Calculated properties

the reaction CHCHCCHCHCHCCH* + O* → CHCHCCHCHCHCC* + OH* on Rh(100) by r²SCAN+rVV10//rev-vdW-DF2 (remark: the same calculation in rev-vdW-DF2 missed its lab check) => activation energy relative to the separately adsorbed reactants 1.36 eV
reaction Al(CH3CH(CH2)CH3)3Cl* + Cu* → Al(CH3CH(CH2)CH3)2Cl* + Cu(CH3CH(CH2)CH3)* on Al/Cu-terminated η2-CuAl(001) (axes b < c < a) by RPBE//rev-vdW-DF2 (remark: only an estimate, as no saddle converged) => activation energy relative to the separately adsorbed reactants 0.41 eV
the reaction MoNF5* + H* → MoNF4* + HF* on Mo/N-terminated β-Mo2N(001) by rev-vdW-DF2 (remark: this method missed its lab check; the program warned about an electronic state; the path's real top is probably higher; only an estimate, as no saddle converged) => activation energy relative to the separately adsorbed reactants 1.31 eV
surface reaction Ir(CH₂CHCH₂)₂* + H* ⟶ Ir(CH₂CHCH₂)* + CH₃CHCH₂* on the Ir(100) slab by optB88-vdW//rev-vdW-DF2 (remark: the same calculation in rev-vdW-DF2 missed its lab check; only an estimate, as no saddle converged) => activation energy relative to the separately adsorbed reactants 1.43 eV
reaction MoO2(acac)2* + H* → MoO2(acac)* + Hacac* on Mo(111), Hacac: acetylacetone (enol), acac: acetylacetonate by optB88-vdW//rev-vdW-DF2 (remark: the same calculation in rev-vdW-DF2 missed its lab check; probably too high; only an estimate, as no saddle converged) => activation energy relative to the separately adsorbed reactants 1.07 eV
reaction Al(CH3CH(CH2)CH3)3Cl* + ZrCp2Cl* → Zr(CH3CH(CH2)CH3)Cp2Cl* + Al(CH3CH(CH2)CH3)2Cl* on Al-terminated D023-ZrAl3(110) by rev-vdW-DF2 (remark: this method missed its lab check; a much lower path may exist; only an estimate, as no saddle converged) => activation energy relative to the separately adsorbed reactants 1.74 eV
reaction Pt(MeCp)* + O* → Pt(cyclo[C(CH2)CHCHCHCH])* + OH* on Pt(111) by rev-vdW-DF2 (remark: this method missed its lab check; the barrier may be too low, as DFT didn't follow the whole path) => activation energy relative to the separately adsorbed reactants 1.02 eV
elementary step Ti(CH₃)Cl₃(ads) + H(ads) → Ti(CH₃)Cl₂(ads) + HCl(ads) on the Al-terminated (110) surface of Al₃Ti by rev-vdW-DF2 (remark: this method missed its lab check; DFT didn't follow the whole path) => activation energy relative to the separately adsorbed reactants 1.89 eV
reaction HfCl₄* + SiI₃* → HfCl₃* + SiClI₃* on Si-terminated HfSi(210) (axes b < c < a) by optB88-vdW//rev-vdW-DF2 (remark: the same calculation in rev-vdW-DF2 missed its lab check; an adsorbate has partly split; close to its periodic image, so may depend on the cell's size; the barrier may be too low, as DFT didn't follow the whole path; a much lower path may exist) => activation energy relative to the separately adsorbed reactants 1.85 eV
reaction Ir(C2H4)2(Cp)* + H* → Ir(C2H4)2* + CpH* on Si-terminated IrSi(011) (axes b < a < c) by optB88-vdW//rev-vdW-DF2 (remark: the same calculation in rev-vdW-DF2 missed its lab check; the path may rise further; the barrier may be far too high, as the path may not begin at the reactant's lowest pose; only an estimate, as no saddle converged) => activation energy relative to the separately adsorbed reactants 1.46 eV
the reaction Ni(tmeda)Cl2* + AlCl3* → Ni(tmeda)Cl* + AlCl4* on Al-terminated NiAl(100), tmeda: tetramethylethylenediamine by optB88-vdW//rev-vdW-DF2 (remark: the same calculation in rev-vdW-DF2 missed its lab check) => activation energy relative to the separately adsorbed reactants 0.23 eV
NH₃* + Cl* -> NH₂* + HCl* on Si/Ti-terminated Ti₅Si₃ (0001) by r²SCAN+rVV10//rev-vdW-DF2 (remark: the same calculation in rev-vdW-DF2 missed its lab check; run without spin, with rev-vdW-DF2's change with spin added; the program warned about an electronic state) => activation energy relative to the separately adsorbed reactants 2.52 eV
reaction step from Al(CH₃)₃* and WOF₄* to Al(CH₃)₃F* and WOF₃* on the W(110) facet by r²SCAN+rVV10//rev-vdW-DF2 (remark: the same calculation in rev-vdW-DF2 missed its lab check; further bonds break past the saddle) => activation energy relative to the separately adsorbed reactants 0.31 eV
reaction between surface-bound Ta(CH₃O)₅ and one hydrogen adatom to give Ta(CH₃O)₄ and CH₃OH, both adsorbed, on the N-terminated (101̄1) face of epsilon-phase TaN by r²SCAN+rVV10//rev-vdW-DF2 (remark: the same calculation in rev-vdW-DF2 missed its lab check; the saddle is only one stage's, and another may be higher; DFT didn't follow the whole path) => activation energy relative to the separately adsorbed reactants 2.26 eV
surface step AlCl₂* + NiCl₂* → AlCl₃* + NiCl* on the aluminum-terminated (101̄1) face of Ni₂Al₃ by r²SCAN+rVV10//rev-vdW-DF2 (remark: the same calculation in rev-vdW-DF2 missed its lab check; the path may rise further; only an estimate, as no saddle converged) => activation energy relative to the separately adsorbed reactants 0.63 eV
reaction Ru(EtCp)2* + O* → Ru(EtCp)* + cyclo[C(CH2CH3)(O)CHCHCHCH]* on Ru(10-15) precovered with 5.9 O per nm², cell cross-section 1.69 nm^2 by RPBE//rev-vdW-DF2 (remark: the layer rearranges into a higher form than its reference, and a lower one may exist; an adsorbate's ring lies on the surface, and has nearly left its metal; an adsorbed state may be short-lived; the search may have missed a lower arrangement of the layer; only an estimate, as no saddle converged) => activation energy relative to the separately adsorbed reactants 1.83 eV
reaction HfCpNCl2* + H* → HfCpNCl* + HCl* on Hf/N-terminated HfN(100) by rev-vdW-DF2 (remark: this method missed its lab check; freeing the products takes more than this barrier; only an estimate, as no saddle converged; a reactant or product has no intact minimum) => activation energy relative to the separately adsorbed reactants 1.98 eV
the reaction Co(iPr-amd)2* + H* → Co(iPr-amd)* + HiPr-amd* on Co/Si-terminated CoSi(100) precovered with 10.2 H per nm², 1.56 nm² cell, HiPr-amd: N,N'-diisopropylacetamidine, iPr-amd: N,N'-diisopropylacetamidinate by rev-vdW-DF2 (remark: this method missed its lab check on clean surfaces' barriers; close to its periodic image, so may depend on the cell's size; the barrier may be far too high, as the path may not begin at the reactant's lowest pose) => activation energy relative to the separately adsorbed reactants 1.50 eV